According to HSE06@PBE, rhombohedral Cs₆OCl₄ in #167 (-1% equibiaxial strain in (0001)) has a calculated smallest direct gap of 3.377 eV.
At the PBEsol level, trigonal Al₃As₂Sb in #156 (+0.5% equibiaxial strain in (0001)) shows an electron band mass of 0.19 m0.